Calculations on Ca3SnO3Te (Pmn21) with r²SCAN yield a mean atomic volume of 19.6 Å3/atom.
Calculations on In₇O₁₂Y (R3̄) with the study of doping limits (r2SCAN, against HSE06's band edges) yield a VBM-referenced Fermi energy at the hole-doping limit of 0.97 eV and an n-type doping limit (E_CBM − EF) of -1.57 eV.